| crystal | symmetry | case | theory | remark | surface energy per unit area [J/m2] |
|---|---|---|---|---|---|
| (0 0 1)-oriented tetragonal CdLuTl5Zr surface | P4mm | - | DFT-r2SCAN | - | 0.24 |
| (0 1 0)-oriented monoclinic O16Sn3Ti4Zr surface | Pc | - | DFT-r2SCAN | - | 1.13 |
| (0 1 0)-oriented monoclinic N16W4Y7Zr surface | Pm | - | DFT-r2SCAN | - | 1.41 |
| (3 1 0)-oriented cubic S4Sn3 surface | Pm-3m | - | r²SCAN+rVV10 | - | 0.26 |
| Ba3Bi2O6 | I4/mmm | (100) surface | DFT-r2SCAN | - | 0.37 |
| (0 2 1)-oriented orthorhombic N2O5Zr4 surface | Fmm2 | - | DFT-r2SCAN | - | 1.17 |
| (1 0 0)-oriented orthorhombic CuK3Sn4 surface | Pmmn | - | DFT-r2SCAN | - | 0.28 |
| (21-30)-oriented hexagonal InZn surface | P63/mmc | - | r²SCAN+rVV10 | - | 0.77 |
| (0001)-oriented 1T-niobium disulfide surface | P-3m1 | - | r²SCAN+rVV10 | - | 0.21 |
| (1 0 0)-oriented orthorhombic GeK2Te4 surface | Pnma | - | DFT-r2SCAN | - | 0.19 |
| (0 0 1)-oriented tetragonal PdPt4S5 surface | P42/mmc | - | DFT-r2SCAN | - | 0.93 |
| (1 0 4)-oriented tetragonal Au2BaGe2 surface | I4/mmm | - | DFT-r2SCAN | - | 0.64 |
| (1 0 0)-oriented monoclinic Ga3O6Tl surface | Cm | - | DFT-r2SCAN | may be polar | 0.54 |
| (1 1 0)-oriented tetragonal AsNa4Sc surface | I4/mmm | - | DFT-r2SCAN | - | 0.34 |
| (1 0 0)-oriented orthorhombic disilicon dinitride oxide surface | Aea2 | - | DFT-r2SCAN | - | 2.35 |
| (0 0 1)-oriented monoclinic AlFeK2Mn4O12 surface | C2/m | - | r²SCAN+U | may be polar | 0.96 |
| (11-20)-oriented rhombohedral B4CP4Si surface | R3m | - | DFT-r2SCAN | - | 2.12 |
| (1 0 1)-oriented orthorhombic Fe2Pd surface | Immm | - | DFT-r2SCAN | - | 2.00 |
| (1 0 -1)-oriented monoclinic tristrontium tungstate surface | P21/c | - | DFT-r2SCAN | - | 1.05 |
| (0 1 5)-oriented orthorhombic Be3Te4Zn surface | I212121 | - | DFT-r2SCAN | - | 0.52 |
| Cu3TeSe2 | Imm2 | (011) surface | DFT-r2SCAN | - | 0.35 |
| (21-30)-oriented hexagonal RuSb3Zr5 surface | P63/mcm | - | DFT-r2SCAN | - | 1.15 |
| (1 0 2)-oriented monoclinic Al8AsCa12Sb15 surface | Pm | - | DFT-r2SCAN | - | 0.59 |
| (10-11)-oriented hexagonal Au2SnTh surface | P63/mmc | - | DFT-r2SCAN | - | 1.17 |